Computed values

Crystal, Symmetry, System, Functional, E_vac − E_F [eV], experiment
anti-NiAs-type niobium(III) nitride, -, "(10-10) facet, 10.1 Å film", WC, 3.83, NbN (phase not stated): work function = 3.92 eV
SbNbSe4, P2/m, "sheet, 1 layer", PBE+D3(BJ), 5.28, -